First-principles data

Within DFT (PBEsol), AuPd2In (I4/mmm) is found to have a calculated E_gap of 0.00 eV.

Within r2SCAN meta-GGA, LaMg (Cmcm, #63) (with the lattice vectors of LaIn) (remark: without LO-TO splitting) is found to have a highest optical phonon frequency at Γ of 274 cm⁻¹.